Crystal & Method & Remark & Result \\
\hline
film of cubic ZrRh$_3$ (110) on monoclinic ScAl$_3$N$_4$ (010) [wurtzite (11-20)] & r²SCAN+rVV10 with HSE06 band edges & this method failed a lab check: a barrier's change between two metals on one substrate & n-type barrier height 2.57 eV; p-type barrier height 2.47 eV \\
Re (0001) bonded to andalusite-type Al$_2$SiO$_5$ (101) & r²SCAN+rVV10 & - & vertical distance across the interface 1.83 Å \\
Ta$_2$Se/1L SnS & r²SCAN+rVV10 & - & work per unit area to rigidly separate the interface 0.348 J/m²; out-of-plane spacing between the 2D layer and the electrode 3.232 Å; work function Φ of the contact 3.783 eV; vacuum level shift on adding the 2D layer 0.104 eV \\
V$_3$Ba on an amorphous HfO$_2$ substrate & r2SCAN & a learned potential made the glass & work function Φ of the detached electrode 2.465 eV; unrelaxed W$_{ad}$ 2.374 J/m² \\
hexagonal SrAg$_5$ (0001) on top of rhombohedral Sb$_2$Te$_3$ (0001) & r²SCAN+rVV10 & - & shortest film–substrate distance 2.71 Å; interfacial dipole shift -0.50 eV \\
orthorhombic Ti$_3$B$_4$ (001) on top of monoclinic ZrMo$_2$O$_8$ (001) & r²SCAN+rVV10 & this method failed a lab check: work of separation & work of interfacial separation 2.88 J/m² \\
orthorhombic Nb$_5$B$_6$ (010) on top of tetragonal RuO$_2$ (110) & r²SCAN+rVV10 & - & work of interfacial separation 4.82 J/m²; shortest film–substrate distance 2.03 Å; Φ(Nb$_5$B$_6$) − Φ(RuO$_2$) -1.19 eV \\
film of trigonal BaSb$_2$O$_6$ (10$\bar{1}$2) on orthorhombic SrBi$_2$Ta$_2$O$_9$ (100) & r²SCAN+rVV10 with HSE06 band edges & - & valence-band edge of BaSb$_2$O$_6$ above that of SrBi$_2$Ta$_2$O$_9$ -0.44 eV; conduction-band edge of BaSb$_2$O$_6$ above that of SrBi$_2$Ta$_2$O$_9$ 0.69 eV \\